a regular Si-O bond adjacent to the SiO2/Si(001) interface (0.5 Å into the Si from interface 1, total charge 0, reaction: Si-O + H2O → Si-OH + H-O) was studied in HISS (remark: one path at one site in one model; not checked against measurements), where its formation energy of the initial state from the neutral site and gas-phase H2O equals -0.12 eV, its E_TS relative to neutral site + H2O(g) equals 1.54 eV and its energy of the final state with respect to the neutral site plus free H2O equals 0.73 eV.

a normal Si-O bond in the near-interface region of SiO2 on Si-strained Si0.5Ge0.5(001) (0.8 Å into the amorphous SiO2 from interface 1, total charge 0, reaction: among the atoms of Si-O + H2O, a step that breaks O-H and forms Si-O, Si-O and O-H) was studied in HSE06 (remark: one path at one site in one model; not checked against measurements), where its formation energy of the initial state from the neutral site and gas-phase H2O equals -0.06 eV and its energy of the final state with respect to the neutral site plus free H2O equals 1.27 eV.

Within HSE06, a regular Si-Ge bond near the interface of SiO2 on Ge(001) (0.2 Å into the amorphous SiO2 from interface 2, total charge 0, reaction: Si-Ge + H2O → Si-OH + H-Ge) (remark: one path at one site in one model; the bonds that change differ from those named; not checked against measurements) is found to have a formation energy of the initial state from the neutral site and gas-phase H2O of 0.01 eV, an E_TS relative to neutral site + H2O(g) of 1.02 eV and an energy of the final state with respect to the neutral site plus free H2O of 0.05 eV.